First-principles data

TASK predicts that an O vacancy with added 2 H near the interface of amorphous HfO2 on amorphous In2O3 (0.6 Å into the amorphous In2O3 from interface 1) (remark: one site in one model; one charge is only metastable; the glass itself may hold the carrier; the passivant doesn't stay bonded at the defect; includes a wider rearrangement of the stack; the same calculation in HSE06 missed its lab check) has an E(+4/+2) − EV, with EV of amorphous In2O3 of 2.10 eV.